GaSb (F-43m) with Ge on 6.25% of the Sb sites (1.1×10²¹ cm⁻³), periodic array of neutral dopants, at the undoped r2SCAN+rVV10 lattice
functional: DFT-r2SCAN
remark: not checked against measurements
calculated lattice-strain component of ΔEg upon doping: 0.108 eV